At the DFT-HSE06 level, an O interstitial defect in beta-Si3N4 (net charge -2 e) shows an on-site force constant of O (softest direction) of 9.5 eV/Å², an on-site force constant of O (intermediate direction) of 20.3 eV/Å² and an on-site force constant of O (stiffest direction) of 24.7 eV/Å².

According to DFT-r2SCAN, a substitutional O impurity at the N site in c-BN (net charge +1 e) has an on-site force constant of O (in any direction) of 22.7 eV/Å².

At the DFT-r2SCAN level, an O interstitial defect in AlN (net charge -2 e) shows an on-site force constant of O (softest direction) of 15.8 eV/Å², an on-site force constant of O (intermediate direction) of 27.0 eV/Å² and an on-site force constant of O (stiffest direction) of 27.0 eV/Å².

At the DFT-r2SCAN level, a substitutional O impurity at the C site in zinc-blende SiC (q = +1, 1 unpaired spin) shows an on-site force constant of O (in any direction) of 6.5 eV/Å².

According to DFT-HSE06, rutile SnO2 (P42/mnm) has an on-site force constant of O (softest direction) of 4.9 eV/Å², an on-site force constant of O (intermediate direction) of 16.7 eV/Å² and an on-site force constant of O (stiffest direction) of 24.6 eV/Å².